Computed values

Calculations on wurtzite ZnS (+2.25% uniaxial strain along [0001]) with DFT (PBEsol) yield a mean ε_trans of -0.535 %.
Calculations on WVS2Se2 (P-6m2) (-2% uniaxial strain along [1-100]) with PBE+D3(BJ) yield a mean ε_trans of 0.390 %.
With DFT (PBE), we obtain for In2GaAlO6 (R3) (+1.5% uniaxial strain along [0001]) a mean ε_trans of -0.336 %.
Calculations on NbWS3Se (P3m1) (-1% uniaxial strain along [11-20]) with PBE+D3(BJ) yield a mean ε_trans of 0.171 %.
Calculations on cristobalite-like BPO4 (-1% uniaxial strain along [110]) with DFT (PBE) yield a mean ε_trans of 0.093 %.
With DFT (PBEsol), we obtain for ordered LiTa0.5Nb0.5O3 (R3) (-0.75% uniaxial strain along [0001]) a mean ε_trans of 0.221 %.
With DFT (PBEsol), we obtain for 2H-CuInO2 (+3% uniaxial strain along [0001]) a mean ε_trans of -1.188 %.
With DFT (PBEsol), we obtain for tetragonal La4Ni3O10 (+1.5% uniaxial strain along [001]) a mean ε_trans of -0.466 %.
With DFT (PBEsol), we obtain for HfWO4 (P4/mmm) (-0.75% uniaxial strain along [001]) a mean ε_trans of 0.138 %.
Calculations on tetragonal ZrO2 (+1.2% uniaxial strain along [110]) with DFT (PBEsol) yield a mean ε_trans of -0.231 %.
Calculations on ordered Ta0.5Nb0.5C (R-3m) (+2.25% uniaxial strain along [0001]) with DFT (PBEsol) yield a mean ε_trans of -0.585 %.
With DFT (PBE), we obtain for ordered ScIn0.5Ga0.5O3 (P-3m1) (+1.5% uniaxial strain along [0001]) a mean ε_trans of -0.250 %.
With DFT (r2SCAN), we obtain for TiRuO3 (R3c) (+2% uniaxial strain along [0001]) a mean ε_trans of -0.968 %.
With DFT (PBE), we obtain for ordered InAs0.5Sb0.5 (P3m1) (+1.5% uniaxial strain along [0001]) a mean ε_trans of -0.303 %.
With DFT (PBEsol), we obtain for trirutile-type MgTa2O6 (-1.6% uniaxial strain along [001]) a mean ε_trans of 0.471 %.
Calculations on kesterite Cu2ZnSnS4 (-1% uniaxial strain along [001]) with DFT (PBEsol) yield a mean ε_trans of 0.396 %.
Calculations on FePd2PtNi4 (P4mm) (+0.75% uniaxial strain along [001]) with DFT (PBE) yield a mean ε_trans of -0.292 %.
Calculations on InScGaAlO6 (R3) (-0.75% uniaxial strain along [0001]) with DFT (PBEsol) yield a mean ε_trans of 0.181 %.
With PBE+D3(BJ), we obtain for PbSi4C7 (P-6) (-1.5% uniaxial strain along [1-100]) a mean ε_trans of 0.315 %.
With PBE+D3(BJ), we obtain for WVS4 (P-6m2) (+1% uniaxial strain along [1-100]) a mean ε_trans of -0.161 %.
With DFT (PBE), we obtain for β-NaS (-1% uniaxial strain along [0001]) a mean ε_trans of 0.122 %.
With DFT (PBEsol), we obtain for wurtzite BeO (P63mc) (-0.8% uniaxial strain along [0001]) a mean ε_trans of 0.131 %.
Calculations on ordered Hf0.25Zr0.75O2 (I-42m) (+1% uniaxial strain along [001]) with DFT (PBE) yield a mean ε_trans of -0.094 %.
Calculations on GdGa2AlO6 (R3) (+0.75% uniaxial strain along [0001]) with DFT (PBEsol) yield a mean ε_trans of -0.149 %.